Simulation summary

[r2SCAN+rVV10] hydroxylated monoclinic HfO2 (001) with a bridging OH density of 7.6 nm⁻², reaction O-H* + (O)2SiCl2* → (O)3SiCl* + HCl (later ligand exchange; following O-H* + SiCl4 → O-SiCl3* + HCl and then O-H* + O-SiCl3* → (O)2SiCl2* + HCl; the grafted Si is bonded to three O of the surface), lateral cell size 1.06 nm² (remark: this method missed its lab check on barriers; the products lie above the transition state; the saddle covers only part of the step; the saddle may be that of another motion): E_a = 1.42 eV, overall E_a (max. rise from any state to a later state, incl. desorption) = 2.26 eV
[HISS] InGaZnO4 (indium gallium zinc oxide) in P2/m, #10, Mg–vacancy defect pair (Mg_Zn–V_In), ordered-cation cell, In site, coordination number 6 (O), d_avg = 2.19 Å, M = 1 μB (q = -2), M = 0 μB (q = -3) (remark: the same atoms are lower as another defect; the pair isn't bound at some charges; such barriers missed their lab check, and real ones can be far lower): classical electron trapping barrier from configuration-coordinate potential energy curves, defect charge -2 before capture = 0.04 eV, ΔE_b for e⁻ capture (Marcus), initial charge state -2 = 0.05 eV, hole capture barrier from Marcus theory (initial charge state -3) = 0.11 eV
[r2SCAN+rVV10] SrZrO3 (perovskite, 8 f.u.) with Er-for-Zr substitution (×2) and O vacancy (×1), cell relaxed to zero stress, most favorable configuration found, in space group Pm, pseudocubic coordinate system with a ≤ b ≤ c (remark: not checked against measurements; includes local shifts around the defects): average polar displacement of Zr along a = 0.000 Å, b component of the average Zr polar displacement = 0.025 Å, average Zr polar off-centering along c = 0.026 Å
[binary-encounter-Bethe (BEB) theory on G0W0 levels//ωB97X-D3(BJ)] gaseous ReS2, name: rhenium disulfide (remark: not checked against measurements): maximum total electron ionization cross section σ_max = 13.6 Å², electron kinetic energy at the ionisation cross-section peak (E_peak) = 61 eV
[r2SCAN+rVV10] clean (111) surface of aluminum, band of the skeletal bend at C bonded to O and Ru (mixed with the skeletal bend at Ru bonded to three Al and six C; the 3rd highest in wavenumber of 3 such; one mode per cell) at the reacting site after the step Ru(dmbd)(CO)3 → Ru(dmbd)(CO)2* + CO* (dmbd = 2,3-dimethylbutadiene), A_cell = 1.1 nm² (remark: the product may have lower forms): contribution of the assigned motion to the band = 50 %
[HSE06 on r2SCAN geometries] amorphous Ga-Zn oxide (Ga:Zn = 1:2), O atom (bonded to 1 Ga and 3 Zn; 3.32 Å from the defect) at interstitial H (charge -1; as a hydroxyl; nearest metals Ga at 2.3 Å, Zn at 2.4 Å, Zn at 2.6 Å, Zn at 2.7 Å and Zn at 3.0 Å) (remark: such values missed their lab check; a learned potential made the glass; metals trap two of the electrons, and in HSE06 such forms are almost never as stable as charge +1; includes a lasting rearrangement of the glass): electric quadrupole coupling constant C_Q of the O-17 nucleus = -1.83 MHz
[DFT-r2SCAN] Mo substituting for Al at the Σ3 (111)[1-10] symmetric tilt grain boundary in CsCl-type NiAl, 1.76 solutes per nm² of boundary (remark: not checked against measurements): segregation energy relative to the equivalent site in bulk NiAl (negative if bound), most stable site = -0.80 eV
[rev-vdW-DF2] β-Si3N4(0001) with 6.0 NH2/nm² and 6.0 NH/nm², band of the N-H stretch of hydrogen-bonded NH2 bonded to Si (the higher in wavenumber of 2 such; one mode per cell) at the reacting site before the step N-Hf(NH2)(NMe2)2* + NH3 → N-Hf(NH2)2(NMe2)* + HNMe2 (earlier: Hf(NMe2)4 binds at N-H and loses NMe2 as HNMe2, then NH3 replaces the grafted group's NMe2 with NH2, releasing HNMe2), A_cell = 1.5 nm² (remark: not checked against measurements): infrared intensity per cell for polarization perpendicular to the surface = 10 km/mol
[transition-state theory on rev-vdW-DF2//r2SCAN+rVV10] otherwise clean Ge(001)-2×1, reaction Si2H5* → SiH2* + SiH3* (decomposition of an adsorbed fragment; the group's SiH3 moves to a surface Ge atom that is three or more bonds from its site, and its Si atom bonds to a surface Ge atom that is two bonds from its site) at the two atoms of one dimer (Ge-Si2H5 and Ge-H), 2.56 nm² cell (remark: r2SCAN+rVV10 missed its lab check on barriers; a higher saddle may lie on the way; a lower path may exist; a state with two lone dangling bonds may have a lower, spin-polarized form; other bonds change too; the reference surface relaxed to a lower form): log10 of the rate constant in s⁻¹ at 300 °C = -4.6, log10 of the rate constant in s⁻¹ at 400 °C = -2.1, log10 of the rate constant in s⁻¹ at 500 °C = -0.2
[r2SCAN ΔSCF on r2SCAN+rVV10 geometries] bare rutile TiO2(110), surface Ti atom (bonded to 5 O, and to Cl of the adsorbate; 1.3 Å below the adsorbate-free surface's top heavy atom; one of 3 alike) beside the adsorbed product of the step TiCl4 → TiCl3* + Cl*, coverage 0.87 per nm² (remark: its lab check passed, but had no case like this; its calibration, in a metal, may not carry over; the product may have lower forms; less sure, as electrons probably drifted into a level that the hole pulls down; less sure for a transition metal in a compound): Ti 2p3/2 binding energy (referenced to the vacuum level of the adsorbate-free surface, calibrated to one measured line) = 463.88 eV
[DFT-r2SCAN] Ge_2Si≡Ge• centre near the interface of SiO2 on relaxed Si0.25Ge0.75(001), 0.5 Å into the Si0.25Ge0.75 from interface 2, total charge 0, reaction: Ge• + HCl → Ge-Cl + H (remark: one path at one site in one model; the released atom ends up bonded, not free; the reactants have a lower arrangement; not checked against measurements): E_IS − E(DB⁰) − E(HCl, gas) = 0.59 eV
[DFT-r2SCAN] fluorine substituting for oxygen in amorphous gallium zinc oxide with Ga:Zn = 5:1, charge state +1, fluoride ion, F–Ga bond lengths 1.92 and 1.95 Å (remark: a learned potential made the glass): highest harmonic vibrational frequency of the defect atoms (host fixed) = 438 cm-1, net atomic charge of that F from Bader analysis = -0.78 e
[DFT-HSE06] interstitial O near the interface of amorphous La2O3 on amorphous SiO2, 3.2 Å into the amorphous La2O3 from interface 1, bonded to 4 La + 1 O at charge +2, bonded to 4 La at charge -2 (remark: one site in one model; includes a wider rearrangement of the stack; the defect moves or rebonds away from this site; not converged with the cell's size; its depth differs with its charge; this method missed its lab check): ε(+2/-2) − E_VBM, a-La2O3 = 1.54 eV, E_c − E(+2/-2), amorphous La2O3 = 3.19 eV, ε(+2/-2) − E_VBM, a-SiO2 = 3.65 eV, E_c − E(+2/-2), amorphous SiO2 = 3.83 eV
[r2SCAN+rVV10//rev-vdW-DF2] SiHCl3* → SiHCl2* + Cl* step on IrSi(011) with Si termination, axes b < a < c, and 19.1 Ir per nm² preadsorbed, lateral cell area: 1.57 nm² (remark: the same calculation in rev-vdW-DF2 missed its lab check on clean surfaces' barriers; the surface itself rearranges; the saddle is mainly another motion than the bond's breaking): transition-state energy referenced to the vapor-phase reactant = -0.72 eV
[DD-PBE0 on HSE06 geometries] wurtzite GaN in P63mc, #186, As–Be defect pair (As_N–Be_Ga), charge 0, spin 1/2, about Cs symmetry, nucleus: N with 1 Be at 1.73 Å and 3 Ga at 1.95 to 1.97 Å, 2.99 Å from the atom with the most spin, mean of 2 alike: ¹⁴N isotropic hyperfine coupling constant = 11.3 MHz, ¹⁴N dipolar HFCC A_dip (A∥ = A_iso + 2A_dip) = 3.76 MHz, quadrupolar coupling constant C_Q for nitrogen-14 = -0.92 MHz, atomic spin population (Voronoi partitioning) = 0.073 electrons
[HISS] W_Hf defect near the amorphous HfO2/1L WS2 interface, interface 1, depth 2.2 Å into a-HfO2, 7 oxygen neighbors (remark: one site in one model; one charge is only metastable; the defect moves or rebonds away from this site; not converged with the cell's size; its depth differs with its charge; the same calculation in HSE06 missed its lab check): CTL (+1/0) referenced to the VBM of single-layer WS2 = 2.77 eV, CTL (+1/-1) referenced to the VBM of single-layer WS2 = 2.34 eV
[r2SCAN-D4//ωB97X-D3(BJ)] homogeneous gas-phase silylation step Nb(CH3)3Cl2 + Si2H6 → Nb(SiH3)(CH3)2Cl2 + SiH3CH3 (remark: not checked against measurements): enthalpic barrier at 298 K from infinitely separated reactants along the singlet reaction path = 126.5 kJ/mol
[RPBE on rescaled rev-vdW-DF2 geometries] subsurface fluorine occupying an interstitial position in Ru(10-10), adsorbate density 10.1 F nm⁻² (7/cell), lowest-energy position of the weakest-bound atom for depths from 2.15 to 4.3 Å, remaining adsorbates on the surface (remark: the same calculation in rev-vdW-DF2 missed its lab check on pure metals): ΔE relative to on-surface F = 5.57 eV
[a collision-limit estimate on CCSD(T)//PBE0-D3(BJ)] gas-phase reaction InMeCl2 → InCl2 + Me (remark: not checked against measurements): common logarithm of an upper bound on the high-pressure-limit rate constant in s⁻¹ at 200 °C = -11.4, common logarithm of an upper bound on the high-pressure-limit rate constant in s⁻¹ at 300 °C = -6.3, common logarithm of an upper bound on the high-pressure-limit rate constant in s⁻¹ at 400 °C = -2.7
[r2SCAN-D4//ωB97X-D3(BJ)] the gas-phase ion-pair formation e⁻ + Cu(acac)(C2Me2) → Cu(C2Me2)⁺ + acac⁻ + e⁻, C2Me2: 2-butyne, acac: acetylacetonato (remark: not checked against measurements): thermochemical threshold at 0 K = 7.95 eV
[DFT-HSE06] Si4O5N2-on-silicon system with (001) substrate orientation, Si atom (bonded to 2 O at 1.64 to 1.65 Å and 2 Si at 2.28 to 2.32 Å; bonded to the added O; 1.2 Å into the Si from the interface) at interstitial O (charge 0; 0.5 Å into the Si from the interface) in a stack (remark: one small model of the interface): q_Si (IAO, ground state) = 1.02 e
[ωB97M-V/SMD//B3LYP-D4 with 12 explicit outer waters] [Fe(C6H5O2)(H2O)4]⁺ in aqueous solution, octahedral, quintet, ligand bound by 1 phenolic O and 1 phenolic OH, protonated at coordinated phenolic O; ligand, in any protonation state: catecholate: Σq_IAO(outer H2O) = 0.33 e
[HSE06 on r2SCAN+rVV10 geometries] monolayer SnSSe on monolayer SnS2, Se-Sn-S from the bottom, in AbC AbC stacking, stacking sequence read from the bottom up, capital letters denote anions, lattice-matched by strain (remark: not checked against measurements): calculated VBM–CBM gap = 1.50 eV
[DFT-r2SCAN] quartz (SiO2) in P3221, #154, Hf–F defect pair (Hf_Si–F_i), μ_tot(q = +1) = 0 μB, μ_tot(q = 0) = 1 μB, q = +1 in a metastable atomic configuration (remark: the same atoms are lower as another defect; one charge would lose its carrier to a band): mass-weighted lattice relaxation ΔQ between the +1 and 0 charge states = 5.92 amu^½ Å, ΔR_max between charge states +1 and 0 = 0.89 Å